Computed values

Cs4Ta3VN8 [P-4], (100) surface by r2SCAN (remark: may be polar) → surface energy 1.4 J/m²